Computed values

Formula & Functional & Remark & Dissociation energy at 0 K [eV] \\
\hline
the gas-phase dissociation CuCl(N2)⁺ → CuCl + N2⁺ & ωB97M-V//ωB97X-D3(BJ) & not checked against measurements & 7.07 \\
gas-phase dissociation Ta(NEt)F3⁻ → TaF3⁻ + NEt & ωB97M-V//ωB97X-D3(BJ) & not checked against measurements & 5.58 \\
GaCl⁺ + NH3 dissociation channel of isolated GaCl(NH3)⁺ & ωB97M-V//ωB97X-D3(BJ) & not checked against measurements & 2.16 \\
gas-phase dissociation NbO(OMe)⁻ → NbO + OCH3⁻ & ωB97M-V//ωB97X-D3(BJ) & not checked against measurements; a ground state's spin is unsure & 3.76 \\
gas-phase dissociation GaMe2(NH2)⁻ → GaMe(NH2)⁻ + CH3 & ωB97M-V//ωB97X-D3(BJ) & not checked against measurements; the ion is at best metastable & 1.77 \\
gas-phase dissociation GaMe(OH)2⁻ → Ga(OH)2⁻ + CH3 & ωB97M-V//ωB97X-D3(BJ) & not checked against measurements & 1.30 \\
SBr2⁻ + O dissociation channel of isolated SOBr2⁻ & ωB97M-V//ωB97X-D3(BJ) & not checked against measurements & 4.67 \\
LaF⁻ + O dissociation channel of isolated LaOF⁻ & ωB97M-V//ωB97X-D3(BJ) & not checked against measurements; the ion may have a lower form & 7.30 \\